With Boltzmann equation in r²SCAN, we obtain for tetragonal ThOSe (space group P4/nmm) an off-diagonal fraction κOD/κL at 300 K (BTE, r2SCAN) of 1.68 %, a ratio of maximum to minimum directional lattice thermal conductivity at 300 K from the Boltzmann transport equation with the r2SCAN functional of 2.09, a lattice thermal conductivity along the least conductive direction at 300 K (BTE, r2SCAN) of 4.15 W/(m·K), a mean relative phonon linewidth at 300 K (r2SCAN) of 1.2 % and a directionally averaged lattice contribution to the thermal conductivity at 300 K (DFT, r2SCAN) of 7.16 W/(m·K).
With r2SCAN, we obtain for the (310) surface of YAu8Al4 (space group I4/mmm) an E_vac − EF of 4.52 eV.
With r2SCAN, we obtain for tetragonal Mg3Au2Hg (space group P4/mmm) an incompressibility of 76 GPa.
Calculations on V2GaC (space group P63/mmc) with anisotropic Eliashberg theory in r²SCAN yield a superconducting transition temperature from anisotropic Eliashberg theory in r2SCAN, including any correction for spin-orbit coupling of 0.1 K.